With RPBE + defect scattering theory, we obtain for interstitial O in Al3Ti (I4/mmm) (D022 structure) (remark: not checked against measurements) a residual resistivity in the dilute limit (averaged over directions) of 21.2 μΩ cm per at.%. Calculations on the second transition state in the aqueous cleavage of the Si-O bond of Si(OH)3-OSiH3 (a cluster model of SiO2) by water (helped by H2PO4⁻) (3 further explicit waters, etchant at 1 mol/L, associative path; at this point: H transfer) with B3LYP-D4/C-PCM yield a Si-O distance (bond to the leaving group) of 1.754 Å and a magnitude of the imaginary frequency of 565 cm-1. With r²SCAN+rVV10, we obtain for HfF<sub>4</sub> adsorbate on the clean (0001) surface of cobalt (undissociated, 1.19 molecules/nm²) a net Bader charge on the adsorbate of -0.25 e, a work function change on adsorption of 0.72 eV and a magnitude of the adsorbate's Hirshfeld spin moment of 0.10 μB. Calculations on a boron-for-silicon substitution in sinoite (disilicon dinitride oxide) (lowest formation energy configuration for each q) with DD-r²SCAN (remark: the supercell may bias an open shell's anisotropy; not checked against measurements) yield a lowest principal value of the elastic dipole (positive if it expands the crystal) (charge 0) of -9.9 eV, a middle principal value of the elastic dipole (positive if it expands the crystal) (charge 0) of -7.4 eV and a highest principal value of the elastic dipole (positive if it expands the crystal) (charge 0) of -6.6 eV. With r²SCAN with a full core hole, we obtain for an O atom (neighbours In at 2.11 Å (which has 6 O), In at 2.21 Å (6 O), In at 2.37 Å (6 O), In at 2.38 Å (5 O)) in amorphous In-Ga-Zn oxide (In:Ga:Zn = 5:1:3) (defect-free, quenched sample 2, 1 eV broadening, energy scale calibrated to ZnO's measured peak) (remark: not checked against measurements; a learned potential made the glass) a peak cross-section of the O K-edge absorption (1st of 2 peaks) of 1.21 Mb and a peak cross-section of the O K-edge absorption (2nd of 2 peaks) of 0.85 Mb. With rev-vdW-DF2 on r²SCAN+rVV10 geometries, we obtain for one Kr atom in Si<sub>30</sub>C<sub>10</sub>O<sub>55</sub>H<sub>30</sub> model of organosilicate glass (SiCOH) with a methyl-to-silicon ratio of 1:3 (remark: not checked against measurements; the glass is a bond-switching model) a barrier to permeation (highest point of the easiest path through the glass, relative to the free gas, median over 5 cells) of 0.72 eV and a barrier to diffusion (highest point of the easiest path through the glass, relative to the lowest site, median over 5 cells) of 1.01 eV. With hybrid DFT (HSE06), we obtain for V_O with 2 added H near the a-HfO<sub>2</sub>/a-In<sub>3</sub>GaZn<sub>2</sub>O<sub>8</sub> interface (z = 0.5 Å into amorphous In<sub>3</sub>GaZn<sub>2</sub>O<sub>8</sub>, with z = 0 at interface 1) (remark: one site in one model; not checked against measurements) a binding energy (positive if bound) relative to 2 free H atoms (Fermi level at the CBM of amorphous In3GaZn2O8) of 4.71 eV. Calculations on the product adduct in the gas-phase ligand-exchange reaction of TiBr<sub>4</sub> with Zn(C<sub>2</sub>H<sub>5</sub>)<sub>2</sub> to give Ti(C<sub>2</sub>H<sub>5</sub>)Br<sub>3</sub> and Zn(C<sub>2</sub>H<sub>5</sub>)Br (spin singlet) with ωB97X-D3(BJ) yield a Ti-Br distance (bond that the reaction breaks) of 2.64 Å, a Ti-Br Mayer bond order (bond that the reaction breaks) of 0.61, a Zn-C distance (bond that the reaction breaks) of 4.95 Å, a Zn-C Mayer bond order (bond that the reaction breaks) of 0.00, a Ti-C distance (bond that the reaction forms) of 2.03 Å and a Ti-C Mayer bond order (bond that the reaction forms) of 1.14. With DFT (PBEsol), we obtain for random substitution of tantalum by aluminum in cubic tantalum nitride (TaN) (Fm-3m) (5.8 defects per 100 lattice sites, i.e. 12% of the Ta sublattice) (remark: the perfect host distorts too) a density of states at the Fermi level of 0.29 states/(eV atom). Calculations on an In atom (bonded to 5 O; 2.48 Å from the defect) at interstitial H (charge +1; as a hydroxyl; nearest metals Zn at 2.4 Å, Zn at 2.4 Å, In at 2.5 Å, Ga at 2.6 Å and Ga at 2.9 Å) in InGaZnO<sub>4</sub> quenched into the amorphous state at 3 K ps⁻¹ with HSE06 on r²SCAN geometries (remark: such values missed their lab check, which had only other elements; a learned potential made the glass; includes a lasting rearrangement of the glass) yield a quadrupole coupling C_Q of ¹¹⁵In of 244 MHz. With r²SCAN on r²SCAN+rVV10 geometries, we obtain for a Si atom (bonded to 2 F, and to N of the surface) of intact adsorbed SiF2 on β-Si3N4(0001) with 6.0 NH2 and 6.0 NH per nm² (coverage 0.67 per nm²) (remark: at best metastable, as a reacted form is lower) a Bader charge of Si (ground state) of 1.71 e, a Bader charge of Si (with the core hole, counting its charge) of 2.06 e and an adsorbate's gain of Bader electrons with the core hole (which overstates the charge transfer) of 0.36. With r²SCAN+rVV10//rev-vdW-DF2, we obtain for the surface reaction C5H5* → cyclo[CCHCHCHCH]* + H* over Ru(0001) (remark: not checked against measurements) a reaction energy (each species adsorbed separately) of 0.28 eV. Calculations on MoCl5 adsorbed on a full inhibitor layer of trimethoxy(propyl)silane (bound by Si(nPr)(OMe)3 + H* → SiC5H13O2* + CH4O; 2.8 per nm²), less one molecule per cell, on a-SiO<sub>2</sub> slab with 4.1 surface OH per nm² (1.45 nm² supercell) with rev-vdW-DF2//r²SCAN+rVV10 (remark: not checked against measurements; one patch of a glass that a learned potential made; the slab has a lower form) yield a molecular adsorption energy (negative if bound) of -0.99 eV. With HSE06 + Boltzmann transport with a constant mean free path, we obtain for tetragonal Pt<sub>5</sub>TlSi (P4/mmm) (relaxed using the r2SCAN functional) (remark: not checked against measurements) a transverse orbital magnetoresistance Δρ/ρ (averaged over three axes, with field times mean free path at 100 T nm) of 1.4 %, a transverse orbital magnetoresistance Δρ/ρ (averaged over three axes, with field times mean free path at 1000 T nm) of 37 %, a longitudinal orbital magnetoresistance Δρ/ρ (averaged over three axes, with field times mean free path at 100 T nm) of 0.43 % and a longitudinal orbital magnetoresistance Δρ/ρ (averaged over three axes, with field times mean free path at 1000 T nm) of 11 %. Calculations on Al2CuMg (Cmcm) (r2SCAN structure, axes a < c < b) with r²SCAN + Boltzmann transport with a constant mean free path (remark: this method missed its lab check) yield an apparent carrier density from the size of the mean Hall coefficient at 295 K of 2.05 ×10²² cm⁻³ and a Hall mobility at 295 K per nm of mean free path of 2.51 cm²/(V s). With r²SCAN with semicore states, we obtain for an In atom (bonded to 6 O at 2.07 to 2.57 Å) in amorphous In-Ga-O with In:Ga = 1:1 (undefected host, quenched structure no. 2) (remark: such values missed their lab check, which had only other elements; a learned potential made the glass; the sign means little, as η is near 1) a quadrupole coupling C_Q of ¹¹⁵In of -234 MHz. With DFT (r2SCAN), we obtain for interstitial ruthenium diffusion in monoclinic hafnia (P2<sub>1</sub>/c) (path: the lowest for long-range travel within one plane, charge +1) (remark: the supercell may bias an open shell's anisotropy; not checked against measurements) a lowest principal value of the saddle's elastic dipole less the ground state's orientation average (positive if it expands the crystal) of -2.5 eV, a middle principal value of the saddle's elastic dipole less the ground state's orientation average (positive if it expands the crystal) of 15.2 eV and a highest principal value of the saddle's elastic dipole less the ground state's orientation average (positive if it expands the crystal) of 29.1 eV. With r²SCAN+rVV10, we obtain for one Xe atom in a-C:H with 36 at.% H (modeled as C<sub>96</sub>H<sub>54</sub>) (most stable site in a single supercell, center 2.94 Å from the nearest unperturbed host atom, shortest guest–host distance d(Xe–H) = 2.96 Å, static) (remark: the glass is a bond-switching model) a Bader charge of Xe of 0.03 e, a largest displacement of an atom of the glass of 0.03 Å and a strain energy of the glass of 0.00 eV. With PBE0-D3(BJ)/SMD//B3LYP-D4 with 12 explicit outer waters, we obtain for the complexation equilibrium [Cu(H<sub>2</sub>O)<sub>6</sub>]²⁺ + C<sub>2</sub>H<sub>4</sub>NO<sub>2</sub>⁻ ⇌ [Cu(C<sub>2</sub>H<sub>4</sub>NO<sub>2</sub>)(H<sub>2</sub>O)<sub>4</sub>]⁺ + 2 H<sub>2</sub>O in water (ligand, in any protonation state: glycinate) (remark: the same calculation in ωB97M-V/SMD missed its lab check; the method's mean absolute error on like measurements is 2.2 log units) a log10 of the binding constant at 25 °C of 11.9. With r²SCAN+rVV10//rev-vdW-DF2, we obtain for CH<sub>2</sub>CHCHC_ads → CHCHCHC_ads + H_ads on silicon-terminated tetragonal WSi<sub>2</sub>(112) (remark: the same calculation in rev-vdW-DF2 missed its lab check; the surface itself rearranges) an activation barrier from the adsorbed reactant of 1.55 eV. Calculations on an N vacancy near the interface of pseudomorphic Al0.5Ga0.5N on GaN(0001) (6.2 Å into the GaN from interface 2, the N face, (000-1), of GaN against Al0.5Ga0.5N, at a site bonded to 4 Ga) with hybrid DFT (HSE06) (remark: one site in one model; this method missed its lab check) yield a mass-weighted displacement ΔQ between the charge states (+3/+1) of 7.5 amu^½ Å. With PBEsol on rescaled r²SCAN geometries, we obtain for an isolated 0.63 nm thick (100) slab of cubic molybdenum (Mo) (Im-3m) (4 atomic layers thick, top surface covered by an ordered fluorine overlayer at 10.1 atoms nm⁻², T = 300 K, current ∥ [001]) (remark: not checked against measurements) a ballistic conductance per width of 7.20 G₀/nm, a ballistic conductance per cross-sectional area of 0.891 ×10¹⁵ S/m², a ratio to the bulk's ballistic conductance per area of 0.679 and a ratio to the bulk's conductivity (at the same constant relaxation time) of 0.439. Calculations on a Ga dangling bond (backed by three N) with added O near the interface of SiO2 on the polar faces of GaN (interface 1 (SiO<sub>2</sub> on Ga-polar GaN(0001)), 0.6 Å into the GaN) with DFT (r2SCAN) (remark: one site in one model; the site was built around H, so may be tight; a lower structure may be missing; the passivant also bonds to other atoms; not checked against measurements) yield a binding energy (positive if bound) relative to a free O atom (charge 0 before and after) of 4.40 eV, a binding energy (positive if bound) relative to a free O atom (charge -1 before and after) of 6.86 eV, a binding energy (positive if bound) relative to a free O atom (Fermi level at mid-gap of GaN) of 4.09 eV and a binding energy (positive if bound) relative to a free O atom (Fermi level at the CBM of GaN) of 6.32 eV. With r²SCAN+rVV10, we obtain for an unsupported 10-cation-layer Hf<sub>0.5</sub>Zr<sub>0.5</sub>O<sub>2</sub> (101) slab cleaved from the tetragonal P42/nmc phase (3.6 x 3.6 x 5.2 Å reference cell for hkl, interleaved Hf and Zr planes, uncovered surfaces) (remark: not checked against measurements) a mean cation Bader charge in cation layer 1 (counted from the surface, mean of both faces) of 2.67 e, a mean cation Bader charge in cation layer 2 (counted from the surface, mean of both faces) of 2.69 e, a mean cation Bader charge in cation layer 3 (counted from the surface, mean of both faces) of 2.68 e, a mean cation Bader charge in cation layer 4 (counted from the surface, mean of both faces) of 2.68 e and a mean cation Bader charge in cation layer 5 (counted from the surface, mean of both faces) of 2.68 e.